First-principles data

Sr2TaN3 [No. 36] was studied in r2SCAN, where its εs equals 10.6. wurtz-stannite Cu2FeSiS4 was studied in r2SCAN, where its magnetic moment equals 0.00 μB per atom. AgMgGaSe3 [Cm] (at 300 K) was studied in r2SCAN+rVV10, where its phonon frequency below which 50% of the heat is carried equals 29 1/cm and its phonon frequency below which 90% of the heat is carried equals 100 1/cm. Within r2SCAN, Ba2Mg2As2O [No. 12] (remark: without LO-TO splitting) is found to have a maximum zone-center phonon frequency (no LO-TO splitting) of 569 1/cm. Within HSE06 with spin–orbit coupling, Th3P4 [No. 220] is found to have an intrinsic carrier concentration at 300 K of 5.5e+14 cm⁻³, an intrinsic carrier concentration at 600 K of 3.7e+17 cm⁻³ and an intrinsic carrier concentration at 900 K of 4.5e+18 cm⁻³. tau-boride Ti3Co20B6 was studied in r2SCAN, where its average frequency weighted by the Ti partial VDOS equals 221 1/cm, its average frequency weighted by the Co partial VDOS equals 231 1/cm and its average frequency weighted by the B partial VDOS equals 510 1/cm. Electrons in TiNbSbO6 [P-1] was studied in r2SCAN with spin–orbit coupling, where its maximum S²σ/τ at 300 K equals 23 ×10¹⁰ W/(m K² s), its maximum S²σ/τ at 600 K equals 28 ×10¹⁰ W/(m K² s) and its maximum S²σ/τ at 900 K equals 29 ×10¹⁰ W/(m K² s). Within r2SCAN, BaAg2SiS4 [No. 23] is found to have a specific heat capacity at constant volume cV (T = 298 K) of 0.353 J g⁻¹ K⁻¹.